First-principles data

bare TiN(100), ordered monolayer of the carboxylic acid C19H38O2 (R-COOH → RCOO* + ½ H2, R = octadecyl), 3.74 molecules per nm², 1 per cell; rev-vdW-DF2 (remark: not checked against measurements); reaction energy per molecule (from the uncoated surface and the gas, negative if favourable): -3.74 eV; reaction energy per area (from the uncoated surface and the gas, negative if favourable): -14.0 eV/nm²; work function of the uncoated surface: 3.20 eV